## tetragonal ordered AlSb<sub>0.5</sub>As<sub>0.5</sub> (space group P-4m2), Ni<sub>i</sub>, an ordered alloy
r2SCAN+rVV10 results
distance from the Ni atom to its nearest neighbour, Al (charge +2): 2.69 Å